DFT results

| Formula | Case | Theory | Remark | Aluminum 2p binding energy minus its average over the interior of the amorphous Al2O3 layer [eV] | Initial-state Al 2p core-level shift with respect to the average line position inside the a-Al2O3 [eV] | Final-state part of the Al 2p CLS (vs. a-Al2O3 interior mean) [eV] |
|---|---|---|---|---|---|---|
| Al2O3/In0.5Ga0.5As(110) interface | Al atom (bonded to 4 O at 1.75 to 1.79 Å; 5.6 Å into the amorphous Al2O3 from the interface) in a stack | PBEsol ΔSCF on HSE06 geometries | atoms' shifts narrowly missed their lab check; one small model of the interface; the alloy is an ordered stand-in; the frozen core made Al's shifts 12% off in test molecules | 0.16 | 0.18 | -0.02 |